{"formula": "(21̄1̄3) HfGeCl₆ surface", "sg": "R3", "xc": "r²SCAN", "surface formation energy [J/m2]": 0.1}
{"formula": "Fe5Co24", "sg": "I-43m", "xc": "r²SCAN", "bulk elastic modulus [GPa]": 209}
{"formula": "(101̄7) Sn₂AsTe surface", "sg": "R3̄m", "xc": "r2SCAN+rVV10", "vacuum work function [eV]": 4.6}
{"formula": "(100) MoV₃N₄ surface", "sg": "Fmm2", "xc": "r²SCAN", "surface formation energy [J/m2]": 3.2}
{"formula": "Co₅Ge₂B", "sg": "I4/mcm", "xc": "r²SCAN", "average volume per atom [Å^3/atom]": 11}
{"formula": "ReOsGaGe2", "sg": "I4mm", "xc": "r2SCAN+rVV10", "bulk elastic modulus [GPa]": 223}
{"formula": "Pt₃CuBS₅", "sg": "P222₁", "case": "temperature: 300", "xc": "Boltzmann equation in r2SCAN", "average κ_L at 300 K (BTE, r2SCAN) [W/m-K]": 18.54, "lowest directional κ_L at 300 K (r2SCAN) [W/m-K]": 9.01, "r2SCAN anisotropy ratio (max/min) of the lattice thermal conductivity κ_L at 300 K": 2.6, "mean phonon Γ/ω (r2SCAN, 300 K) [%]": 0.7, "off-diagonal share of the lattice thermal conductivity at 300 K from r2SCAN Boltzmann transport [%]": 1.74}
{"formula": "trilithium phosphide (Li₃P)", "sg": "Fm3̄m", "xc": "r2SCAN+rVV10, quasi-harmonic to first order", "α_V/3 at 300 K (r2SCAN) [ppm/°C]": 36.4, "average Grüneisen parameter at 300 K (r2SCAN)": 1.84, "α_V B_T (300 K, r²SCAN) [MPa/K]": 4.80}
{"formula": "Zr₂As₃Se", "sg": "P4mm", "xc": "r²SCAN", "average volume per atom [Å^3/atom]": 20}
{"formula": "(116) Ag₄Li₅Sb₃ surface", "sg": "I4̄m2", "xc": "r²SCAN", "surface formation energy [J/m2]": 0.5}
{"formula": "Os₄Pr₃Ge₁₃", "sg": "Pm3̄n", "xc": "r²SCAN", "transport spin polarisation P_t (negative for minority spin) [%]": 0.00, "smallest unscreened plasma frequency for any polarisation direction [eV]": 1.87, "plasma frequency maximized over polarization directions [eV]": 1.87, "resistivity–mean free path product [10⁻¹⁶ Ω m²]": 36.3, "best-axis ρλ product [10⁻¹⁶ Ω m²]": 36.3, "resistivity–mean free path product along the least favorable axis [10⁻¹⁶ Ω m²]": 36.3}
{"formula": "LiCu2Si3P3S3", "sg": "P31", "xc": "TASK", "computed difference between the minimum direct gap and the fundamental gap with the TASK functional [eV]": 0.45}